DFT results

PBEsol ΔSCF on r²SCAN+rVV10 geometries gives a Ti atom (in C9H21O3Ti; bonded to 3 O, and to N of the surface) of the adsorbed product of the step N-H* + Ti(OiPr)4 → N-Ti(OiPr)3* + iPrOH on TiN(111), with a full layer of NH in the places of the next N (coverage 1.08 per nm²) (remark: not checked against measurements; an idealized termination; the product may have lower forms; less sure for a transition metal in a compound) a core-level Ti 2p3/2 binding-energy shift (relative to Ti bonded to 4 O in gaseous Ti(OiPr)4, after adding the adsorbate-free surface's work function) of -3.50 eV.